Simulation summary

ScGaS3 in P3m1 (at 1 GPa) was studied in MACE-MPA-0+D3(BJ) (machine-learned potential), where its cell volume per atom equals 21 A^3/atom.

Within RPBE, Al10Cu2Co2Ir in P4mm, #99 (under biaxial strain of +2% in the (001) plane) is found to have a cell volume per atom of 17 A^3/atom.